Calculated properties

DFT (PBEsol) gives Pb2HfSnO6 in P4/mmm (remark: doubtful) a mh* (harmonic average over directions) of 1.694 m_e.

revPBE predicts that tetragonal BST 50/50 in P4mm (+0.8% [110] uniaxial strain) (remark: doubtful) has a mh* (harmonic average over directions) of 1.176 m_e.

r2SCAN meta-GGA gives orthorhombic ordered Ga0.5Al0.5Sb in Pmn21 a mh* (harmonic average over directions) of 0.133 m_e.

r2SCAN+D3(BJ) predicts that trigonal ordered SnS1.75Se0.25 in P3m1 (+4.5% [0001] uniaxial strain) has a mh* (harmonic average over directions) of 0.527 m_e.

DFT-LDA predicts that trigonal C2SiZr in P3m1 (biaxially strained by -1.6% in the (0001) plane) has a mh* (harmonic average over directions) of 1.004 m_e.

DFT (PBE) predicts that YAlN2 in P3m1 (-2.4% biaxial strain in the (0001) plane) has a mh* (harmonic average over directions) of 1.228 m_e.

DFT (PBEsol) gives B2NP in Cm a mh* (harmonic average over directions) of 0.391 m_e.

DFT (PBEsol) predicts that monoclinic GaInO3 in Cm (-1.5% [010] uniaxial strain) has a mh* (harmonic average over directions) of 2.857 m_e, a strain-induced change in total energy of 1.685 meV atom⁻¹ and a tension-positive uniaxial stress of -2.805 GPa.